First-principles data

## Cs2CrPu2Se6 [C2/m]
HSE results
theoretical bandgap energy: 0.81 eV

## V12FeSn3 [Pmmm, #47]
r2SCAN+SOC results
magnetocrystalline anisotropy coefficient: 0.0002 MJ/m³
magnetic anisotropy energy (MAE): 0.0003 meV per magnetic atom

## Y8Co [P-62m, #189]
r2SCAN+SOC results
Co orbital moment for magnetization along the c axis: 0.052 μB

## MnCo [Pm-3m]
r²SCAN results
plasma frequency ωp: 5.52 eV
rms band velocity at the Fermi level: 4.26 ×10⁵ m/s
resistivity–mean free path product (ρλ): 7.50 ×10⁻¹⁶ Ω m²

## MgGeTeO6 [P-31c, #163], Co substitutional on Mg (Co_{Mg})
r2SCAN with HSE06 band edges results
unpaired-electron count n_unp at a net charge of +3: 2

## Li4Ba3Sb4 [Immm, #71]
HSE06+SOC results
600 K thermoelectric power (TEP) without doping: -3 uV/K
900 K thermoelectric power (TEP) without doping: -6 uV/K

## Y3RuPt2InSn2 [Amm2]
r²SCAN results
EFG asymmetry (Sn): 0.21

## BaInGeF [P4/nmm]
HSE06+SOC results
S_undoped(300 K) with DOS scattering: -7 uV/K

## Sr2PtIrN2 [Pmmm, #47]
r²SCAN results
visible light transmittance of a 10 nm film: 55 %

## RbPdPuTe3 [P21/m]
r2SCAN+rVV10 results
EFG asymmetry (Rb): 0.38

## GeSiTe3 [P-31m, #162], neutral Ge monovacancy (V_{Ge}), Ge-rich
r2SCAN+rVV10 results
defect formation energy: 1.43 eV

## ZrPtAu [Cmcm]
r²SCAN results
zz component of the Au electric-field-gradient tensor in its principal axis system: -13.4 ×10²¹ V/m²
EFG asymmetry (Au): 0.11
absolute value of the nuclear quadrupole coupling constant of gold: 178 MHz
highest NQR transition frequency for Au: 89.0 MHz

## Ag2HgSiSe4 [I-42m, #121]
r2SCAN+rVV10 results
zz component of the Si electric-field-gradient tensor in its principal axis system: -0.20 ×10²¹ V/m²

## Tl2BiU3O12 [R-3m, #166]
r2SCAN shifted to the HSE06 gap results
direct-transition absorption coefficient α(589 nm): 9.8 per μm

## AgIn3As2S2 [P-4m2, #115], hole carriers
HSE06+SOC results
peak τ-scaled power factor σS²/τ at 300 K: 7.8 ×10¹⁰ W/(m K² s)
peak τ-scaled power factor σS²/τ at 600 K: 22 ×10¹⁰ W/(m K² s)
peak τ-scaled power factor σS²/τ at 900 K: 39 ×10¹⁰ W/(m K² s)

## magnesium pyrovanadate (Mg2V2O7) [P-1, #2], vanadium monovacancy (v_{V}), site 2i at 0.46 0.15 0.36
r2SCAN with HSE06 band edges results
trap level Et − Ev (0/1-): 2.31 eV
trap depth Ec − Et (0/1-): 2.01 eV

## Ba4Sb6O19 [I23, #197], Nd substitutional on Ba (Nd_{Ba})
r2SCAN with HSE06 band edges results
remark: further charges may be stable; 4f levels left out
trap level Et − Ev (1+/0): 2.73 eV

## Cu2HgSnTe2S2 [C2, #5]
r2SCAN+rVV10 results
Cu RMS displacement per axis at 298 K: 0.138 angstrom
Hg RMS displacement per axis at 298 K: 0.151 angstrom
Sn RMS displacement per axis at 298 K: 0.107 angstrom
Te RMS displacement per axis at 298 K: 0.111 angstrom
S RMS displacement per axis at 298 K: 0.111 angstrom

## amorphous In14Sb10Te76
r²SCAN results
DC dielectric constant: 32.325

## RhPt2Ag [P4/mmm, #123]
r²SCAN results
zz component of the Pt electric-field-gradient tensor in its principal axis system: 2.10 ×10²¹ V/m²
EFG asymmetry (Pt): 0.00

## pyrite-type PdSb2(111)/rhombohedral FeBO3(0001)
r2SCAN+rVV10 results
interface dipole barrier: -1.69 eV

## 2D heterostructure MoSi2N4/BiTeCl
HSE06 with a spin-orbit shift results
remark: unreliable, as it has next to no gap
theoretical bandgap of BiTeCl: 1.337 eV
theoretical bandgap of MoSi2N4: 2.396 eV

## CaY2IrO6 [P2_1/c, #14], 193Ir Mössbauer parameters
r²SCAN results
quadrupole splitting ΔEQ of Ir: -5.16 mm/s
zz component of the Ir electric-field-gradient tensor in its principal axis system: -33.0 ×10²¹ V/m²
EFG asymmetry (Ir): 0.30

## NiAu2Sn2 [I4_1/amd, #141]
r²SCAN results
zz component of the Au electric-field-gradient tensor in its principal axis system: 6.06 ×10²¹ V/m²
EFG asymmetry (Au): 0.81

## Zr3Fe4Ge2 [P-62m, #189]
r2SCAN+SOC results
magnetocrystalline anisotropy coefficient: 0.24 MJ/m³
magnetic anisotropy energy (MAE): 0.055 meV per magnetic atom

## half-Heusler NbRuSb [F-43m], C on Sb's site
HSE results
trap level Et − Ev (1+/0): 0.31 eV
trap depth Ec − Et (1+/0): 0.71 eV
trap level Et − Ev (0/1-): 0.41 eV
trap depth Ec − Et (0/1-): 0.61 eV

## X2-yttrium monosilicate [C2/c, #15], hole carriers
HSE06+SOC results
peak τ-scaled power factor σS²/τ at 900 K: 16 ×10¹⁰ W/(m K² s)

## Hf2NbFe [P4/mmm, #123]
r2SCAN+SOC results
Hf orbital moment for magnetization along the c axis: -0.019 μB
Nb orbital moment for magnetization along the c axis: -0.008 μB
orbital contribution to the Hf magnetic moment with spins oriented along the a axis: -0.017 μB
orbital contribution to the Nb magnetic moment with spins oriented along the a axis: -0.012 μB
orbital contribution to the Fe magnetic moment with spins oriented along the a axis: 0.020 μB

## Sc5Rh4Au [P4/mmm, #123]
r²SCAN results
zz component of the Au electric-field-gradient tensor in its principal axis system: 2.02 ×10²¹ V/m²
EFG asymmetry (Au): 0.00
absolute value of the nuclear quadrupole coupling constant of gold: 26.7 MHz
highest NQR transition frequency for Au: 13.3 MHz

## ScCoIn [Cmcm, #63]
r2SCAN+SOC results
Sc orbital moment for magnetization along the c axis: -0.009 μB
In orbital moment for magnetization along the c axis: -0.004 μB
orbital contribution to the Sc magnetic moment with spins oriented along the a axis: -0.008 μB
orbital contribution to the In magnetic moment with spins oriented along the a axis: -0.001 μB

## VMnAl [P4/nmm, #129]
r²SCAN results
remark: The state that began with all its spins parallel has lost its moments, and lies 29 meV per spin above this order in r2SCAN, which is far less than parallel spins do in the model. So its spins don't follow the model, and none of these values can be relied on
antiferromagnetic-to-paramagnetic transition temperature: 1570 K
mean-field transition temperature TMF: 2320 K
paramagnetic Curie–Weiss temperature: -2930 K
magnon bandwidth: 758 meV
spin-wave velocity along the fastest direction: 130 km s⁻¹
lowest magnon propagation speed: 89 km s⁻¹

## HfVIr [Imma, #74]
r²SCAN results
EFG asymmetry (Hf): 0.39